Calculated properties

We ran r2SCAN+rVV10 on Ca3MgTe4 [P-3m1] and found that its mass density is 4.44 g cm⁻³ and its cohesive energy is 3.97 eV atom⁻¹.
When the Pt3Au3Zn2Al4(01-12) surface [P-3m1] is calculated with DFT (r2SCAN), the E_vac − EF is 4.60 eV.
We ran r2SCAN+U on K2NiWO2(PO4)2 [P41212] and found that its theoretical E_gap is 3.48 eV.
We ran DD-r2SCANH with spin-orbit coupling on PbTiTeO6 [P312] and found that its theoretical E_gap is 3.45 eV.
We ran DFT (r2SCAN) on the L10 FePd(101) surface [P4/mmm] and found that its surface energy per unit area is 1.79 J/m2.
We ran r2SCAN+rVV10 on Sr2Ir3O8 [C2/m] and found that its net magnetization is 0.00 μ_B/atom.
We ran DFT (r2SCAN) on Ti5V7Ge8C8 [P-3m1] and found that its net magnetization is 0.00 μ_B/atom.
We ran vdW-DF-cx on Pt2B [P-3m1] and found that its volume per atom is 13.1 A^3/atom.
We ran r2SCAN+rVV10 on Co4P3S [Pm] and found that its shear modulus G is 96 GPa and its Young's modulus is 244 GPa.
When the (0001) surface of NaLiTiCl6 [R-3] is calculated with HSE06, with the vacuum from r2SCAN+rVV10, the HSE06 ionization potential is 8.83 eV and the HSE06 electron affinity of the most stable surface is 5.12 eV.
When Ta3W2Ni4 [R-3m] is calculated with DFT (r2SCAN), the bulk modulus K is 253 GPa.
We ran DFT (r2SCAN) on TiRu3Al2 [P-3m1] (slab: large) and found that its F adsorption energy (r2SCAN) is -1.46 eV.
We ran DFT (PBEsol) on Sc3WRe5 [R-3m] and found that its enthalpy of formation is -0.27 eV atom⁻¹.
When SmTiO2N [Pmn21] is calculated with DFT (r2SCAN) (remark: 4f moments left out), the net magnetization is 0.00 μ_B/atom.
We ran DFT (PBEsol) on ScCo3B2 [P6/mmm] and found that its mass density is 6.79 g cm⁻³, its signed distance to the hull of all other phases (positive above) is -44 meV/atom and its density of states at the Fermi level is 0.46 per eV per atom.
When LaMgPd [P-62m] is calculated with r2SCAN+rVV10, the net magnetization is 0.00 μ_B/atom.